{"formula": "PbTlSbBr6", "sg": "P-31c, #163", "xc": "r²SCAN+rVV10", "mean atomic volume [A^3/atom]": 37.1}